With DFT-r2SCAN, we obtain for AgPdRhO4(001) (space group Imma, No. 74) (top layer 2 O, then 2 Rh and, on the other side, top layer Ag, then 2 O) an average surface energy of the two slab faces of 1.23 J/m² and an isotropic part of the mean tensile surface stress of 0.0 N/m.

Calculations on WCo3(10-11) (space group P-6m2, No. 187) (top layer Co, then Co and Co and, on the other side, top layer W, then Co) with DFT-r2SCAN yield an average surface energy of the two slab faces of 2.22 J/m² and an isotropic part of the mean tensile surface stress of 2.9 N/m.

With DFT-r2SCAN, we obtain for the (10-10) surface of ScAgGe (space group P-62m) (ending in Ag over Ge and, on the other side, ending in ScAgGe over Ag) an average surface energy of the two slab faces of 1.47 J/m² and an isotropic part of the mean tensile surface stress of 1.1 N/m.

With DFT-r2SCAN, we obtain for 9M-BaIrO3(20-1) (top layer Ba (out of BaO), then O, 2 O, BaO2 (out of BaO3) and Ir and, on the other side, top layer O (out of BaO3), then Ba, O (out of BaO) and IrO2) an average surface energy of the two slab faces of 1.06 J/m² and an isotropic part of the mean tensile surface stress of -0.5 N/m.